{"formula": "ordered In0.75Ga0.25Sb", "sg": "P3m1, #156", "case": "(0001) plane strained biaxially by +1.5%", "xc": "TPSS", "remark": "doubtful", "density of states within about 0.2 eV of the Fermi level [states/eV per atom]": 0.033}
{"formula": "In5N2Sb3", "sg": "I-4m2, #119", "case": "(001) plane strained biaxially by -0.8%", "xc": "revPBE+D3(BJ)", "density of states within about 0.2 eV of the Fermi level [states/eV per atom]": 0.388}
{"formula": "ordered Hf0.5Zr0.5VSi2", "sg": "Pmmm, #47", "xc": "GGA-PBE", "density of states within about 0.2 eV of the Fermi level [states/eV per atom]": 0.557}
{"formula": "Co2NiSi6", "sg": "Immm, #71", "xc": "GGA-PBE", "density of states within about 0.2 eV of the Fermi level [states/eV per atom]": 0.243}
{"formula": "CuBiOTe", "sg": "P4/nmm", "xc": "WC", "remark": "doubtful", "density of states within about 0.2 eV of the Fermi level [states/eV per atom]": 0.103}
{"formula": "CoPtNi", "sg": "Imm2", "case": "+1% biaxial strain in the (001) plane", "xc": "LDA", "density of states within about 0.2 eV of the Fermi level [states/eV per atom]": 1.047, "mean Fermi velocity [10⁵ m/s]": 3.003, "spin polarisation near the Fermi level [%]": -63.05, "largest spin moment on one atom [μB]": 1.807}
{"formula": "VW2CN2", "sg": "P3m1, #156", "case": "using the NbW2CN2 cell parameters", "xc": "GGA-PBEsol", "density of states within about 0.2 eV of the Fermi level [states/eV per atom]": 0.382, "Drude plasma energy (mean over directions) [eV]": 4.095, "Drude plasma energy (in the basal plane) [eV]": 4.205, "Drude plasma energy (along c) [eV]": 3.866, "resistivity times mean free path, ρλ (mean over directions) [10⁻¹⁶ Ω m²]": 12.42, "resistivity times mean free path, ρλ (in the basal plane) [10⁻¹⁶ Ω m²]": 12.02}
{"formula": "TaPd3", "sg": "Pm-3m, #221", "xc": "WC", "density of states within about 0.2 eV of the Fermi level [states/eV per atom]": 1.617, "mean Fermi velocity [10⁵ m/s]": 2.090}